The (100) surface of Hg2ZnO3 (space group Cmc21) (5.3 Å film) was studied in PBEsol, where its ionization energy equals 5.37 eV.
Within HSE06, a (1 1 0)-oriented Mg<sub>2</sub>SeTe surface (space group P4/mmm, #123) (11.4 Å thick) is found to have an ionization energy of 5.71 eV.
Within LDA, a neutral I vacancy (site 2 of 2) in a sheet of ZrI2 (36-atom cell) is found to have an ionization energy of 3.73 eV.
Within MS0, a (1 0 0)-oriented TaIrO<sub>4</sub> surface (space group C2/m, #12) (11.9 Å thick) is found to have an ionization energy of 6.32 eV.
Within r2SCAN, a (11-20)-oriented Sc<sub>4</sub>C<sub>2</sub>SSe surface (space group P-6m2, #187) (5.2 Å thick) is found to have an ionization energy of 4.17 eV.
The (001) surface of AuBiTe (space group P213) (6.9 Å film) was studied in PBEsol, where its ionization energy equals 4.59 eV.
The (100) surface of CsGdTe4 (space group P4/nbm) (6.8 Å film) was studied in PBEsol+U+SOC, where its ionization energy equals 4.61 eV.
a (11-20)-oriented Ba<sub>2</sub>CdZnO<sub>2</sub>S<sub>2</sub> surface (space group P3m1, #156) (6.1 Å thick) was studied in PBEsol+D3(BJ), where its ionization energy equals 4.13 eV.
Sr substituting for Ca in a sheet of CaHI (12.5% Sr) was studied in HSE12, where its ionization energy equals 7.39 eV.
A (100)-oriented surface of tetragonal Cs2HgSnTe4 (cesium mercury tin telluride) (space group I-42m) (13.5 Å thick layer) was studied in LDA, where its ionization energy equals 5.19 eV.
Within r2SCAN, the (100) surface of GdAlO3 perovskite (space group Pnma) (5.3 Å film) is found to have an ionization energy of 5.79 eV.
The (0 1 0) facet of Mg<sub>2</sub>GeO<sub>4</sub> (magnesium orthogermanate) (space group Pbam, #55) (4.5 Å thick) was studied in HSE06, where its ionization energy equals 6.82 eV.
Within SCAN+rVV10, a (0 1 0)-oriented RbTlAu<sub>2</sub>I<sub>4</sub> surface (space group I222, #23) (4.3 Å thick) is found to have an ionization energy of 5.91 eV.
A sheet of Al2Se5 (space group C2/m) (4 layers) was studied in N12-SX, where its ionization energy equals 5.75 eV.
Within r2SCAN, the (1 0 0) facet of AmOCl (americium oxychloride) (space group P4/nmm, #129) (7.9 Å thick) is found to have an ionization energy of 4.19 eV.
a (1 0 0)-oriented InGa<sub>2</sub>Al<sub>3</sub>P<sub>6</sub> surface (space group C2, #5) (11.7 Å thick) was studied in N12-SX, where its ionization energy equals 6.00 eV.
Within r²SCAN+D3(BJ)-ATM, a Sb<sub>S</sub> center (next to 2 Te and 1 Zr) in a sheet of ZrTeS<sub>4</sub> (1 out of 48) (remark: doubtful: the cells may differ in a second way, such as a distortion that only some of them made, so their differences needn't come from the stated change) is found to have an ionization energy of 6.25 eV.
As substituting for S (site 3 of 3) in a sheet of N2S3Cl2 (1 in 15) was studied in LDA (remark: doubtful), where its ionization energy equals 5.27 eV.
Within PBEsol, a (0 0 1)-oriented scheelite-type strontium chromate surface (12.3 Å thick) is found to have an ionization energy of 7.05 eV.
The (110) surface of BaAgAsTe3 (space group P21/m) (3.9 Å film) was studied in PBEsol, where its ionization energy equals 4.72 eV.
Within PBEsol, the (11-20) surface of KNaCu2Te2 (space group P-3m1) (8.8 Å film) is found to have an ionization energy of 4.25 eV.
Within HSE06, a (0 0 1)-oriented CsTeSe<sub>3</sub> surface (space group P2<sub>1</sub>/c, #14) (19.6 Å thick) is found to have an ionization energy of 4.19 eV.
A sheet of InSbSe<sub>3</sub> was studied in PBEsol (remark: doubtful), where its ionization energy equals 5.30 eV.
The (010) surface of Sr2AuN (space group P21/m) (7.8 Å film) was studied in HISS, where its ionization energy equals 2.77 eV.
Within r²SCAN+rVV10, a (1 1 0)-oriented In<sub>2</sub>AlP<sub>3</sub> surface (space group Cmc2<sub>1</sub>, #36) (4.0 Å thick) is found to have an ionization energy of 5.88 eV.
Within r²SCAN+D3(BJ), a sheet of PdSnSe4 (space group C2/m) (4 layers) is found to have an ionization energy of 5.58 eV.
Within HISS+SOC, a sheet of Y<sub>2</sub>OBr<sub>2</sub> (space group C2/m, #12) (2 monolayers) (remark: doubtful: this k-mesh is coarse for a metal) is found to have an ionization energy of 4.52 eV.
a (1 0 0)-oriented MgBiS<sub>2</sub>Br surface (space group C2/m, #12) (6.3 Å thick) was studied in rMS-RPBEl, where its ionization energy equals 5.30 eV.
Within HSE06, a (11-20)-oriented InAlNSb surface (space group P3m1, #156) (5.8 Å thick) (remark: doubtful: this k-mesh is coarse for a metal) is found to have an ionization energy of 5.06 eV.
Within PBEsol, the (100) surface of Cs2CaClI3 (space group Immm) (10.7 Å film) is found to have an ionization energy of 5.45 eV.
Within HSE06, the (1 1 0) facet of ZnGeN<sub>2</sub> (zinc germanium nitride) (space group I-42d, #122) (4.8 Å thick) is found to have an ionization energy of 6.44 eV.
Within HSE03, a (0 1 0)-oriented Pb<sub>4</sub>SnS<sub>4</sub>Se surface (space group Cm, #8) (8.4 Å thick) is found to have an ionization energy of 4.78 eV.